Calculations on ZnCu2Au [No. 22] with r2SCAN yield a Debye temperature from elastic constants of 253.3 K.